First-principles data

Task: estimate the r2SCAN meta-GGA result for La$_{5}$Ge$_{2}$Sb (space group No. 140).
Answer: abs(C$_{Q}$) for Sb 9.30 MHz and highest-frequency Sb NQR line 2.79 MHz

Q: What does r2SCAN meta-GGA give for ScTi$_{2}$InC (space group No. 123)?
A: The abs(C$_{Q}$) for Ti is 74.3 MHz, the highest-frequency Ti NQR line is 15.9 MHz, the main component V$_{zz}$ of the EFG tensor at In is 1.75 ×10²¹ V/m², the EFG asymmetry parameter η at the In site is 0.00, the abs(C$_{Q}$) for In is 32.8 MHz and the highest-frequency In NQR line is 5.46 MHz.